Calculated properties

compound & system & theory & remark & result \\
\hline
SiCl3N(CH3)2 on Si-terminated TaSi2(10-12) & - & rev-vdW-DF2 & this method missed its lab check & adsorption energy ΔE_ads (exothermic negative) -0.73 eV; ΔEf (references: CH4(g), NH3(g), SiH4(g), HCl(g), H2(g)) -1.82 eV \\
O_i defect in amorphous In-Ga oxide, cation ratio In:Ga = 1:1 & site whose q = 0 relaxed structure is a peroxide, cation distances 2.00 Å (Ga) and 2.16 Å (In) for one O, 2.22, 2.34 and 2.53 Å (all In) for the other & DD-PBE0 & a learned potential made the glass; not checked against measurements, and a related check on crystals missed; a single hole may be bound too weakly; one site in one model & charge-state transition level (0/1−) under the CBM 0.92 eV; charge-state transition level (1−/2−) under the CBM 1.76 eV; charge-state transition level (0/1−) referenced to the VBM 2.79 eV; charge-state transition level (1−/2−) referenced to the VBM 1.95 eV \\